Tl2CrFCl3 in Immm
functional: HSE06 hybrid DFT
maximum spin magnetic moment on a single atom: 3.300 Bohr magnetons

Al2Ni (100) in I4/mmm, t_film = 4.0 Å
functional: GGA-PBEsol
WF: 4.44 eV

AgFeS2 in I-42d, Pb substituting for Ag, 1 in 16
functional: vdW-DF-cx
remark: doubtful: it includes the strain energy of another functional's geometry
energy of substitution: -0.46 eV

TiV5Sb2 in P-4m2, neutral V vacancy (site 1 of 2), 32-atom cell, from the pure elements
functional: r2SCAN meta-GGA
E_f: 1.57 eV

AgAu4Nb (110) in P4/mmm, t_film = 8.1 Å
functional: GGA-PBEsol
D(E) averaged from about 0.2 eV below to about 0.2 eV above EF: 0.609 states/eV per atom

MnMgRb2F6 in P4/mmm
functional: PBEsol+U
remark: not the ground state
cell volume per atom: 14.4 Å³ per atom

PdYMg2 (001) in Cmcm, t_film = 4.1 Å
functional: r2SCAN meta-GGA
mean NN distance: 2.750 Å
extent of the slab's atomic coordinates along the surface normal: 3.029 Å
shortest interatomic distance d_min: 2.693 Å

MgSrBaS2I2 in I4mm
functional: r2SCAN meta-GGA
cell volume per atom: 30.9 Å³ per atom